Computed values

NH on α-quartz SiO2(0001) with 9.7 geminal silanols per nm², undissociated, 0.70 molecules/nm² by r2SCAN+rVV10 (remark: this method missed its lab check; at best metastable, as a reacted form is lower in r2SCAN+rVV10) -> adsorption energy, negative when adsorption is favourable -0.35 eV
CF2 adsorbate on a bare silicon (100) substrate, p(2×2) buckled-dimer surface, undissociated, 0.85 molecules/nm² by rev-vdW-DF2//r2SCAN+rVV10 (remark: the same calculation in r2SCAN+rVV10 missed its lab check) -> adsorption energy, negative when adsorption is favourable -2.40 eV
CHF3 on hydroxylated monoclinic HfO2(-111) with 2.3 terminal and 2.3 bridging OH per nm², undissociated, 0.76 molecules/nm² by r2SCAN+rVV10 (remark: not checked against measurements) -> adsorption energy, negative when adsorption is favourable -0.68 eV
HfCp2Cl2 adsorbed on bare Mo(110), undissociated, 0.89 molecules/nm² by r2SCAN+rVV10 (remark: this method missed its lab check; at best metastable, as a reacted form is lower in r2SCAN+rVV10) -> adsorption energy, negative when adsorption is favourable -2.44 eV
MnCp2 adsorbed on hydroxylated α-Al2O3(0001), with 15.3 bridging OH per nm², undissociated, 0.73 molecules/nm² by HSE06-D3//r2SCAN+rVV10 (remark: not checked against measurements) -> adsorption energy, negative when adsorption is favourable -0.80 eV